Computed values

Q: What does r2SCAN meta-GGA give for NaCP (space group Cc)?
A: The mean distance between the sodium site and the 3 closest atoms is 2.663 Å.